First-principles data

formula; space group; functional; remark; net magnetization [Bohr magnetons per atom]
GeC3Cl; P-3m1; r2SCAN; -; 0.00
Be1 Ni4 Si1; P4mm; r2SCAN; the magnetic order is undecided; 0.05
Ge1 Mg1 O3; R3c; r2SCAN+U; -; 0.00
Be4SiAs; Cmmm; r2SCAN; -; 0.00
Ba10HgPtV6O24; P3; r2SCAN+U; -; 0.00
double perovskite Eu2HoTaO6; -; r2SCAN; 4f moments left out; 0.00
O8 Sn3 Zr1; P2/c; r2SCAN; -; 0.00
RbErMgBr6; P312; r2SCAN+rVV10; 4f moments left out; 0.00
c-ZrO2; -; r2SCAN+rVV10; -; 0.00
Ca2 Mg1 Pd3; R-3m; r2SCAN; -; 0.00
K1 N8 Si4 Ta1 W1; Pmc2_1; r2SCAN; -; 0.00
B4 Hf1 Sc1; Pmma; r2SCAN; -; 0.00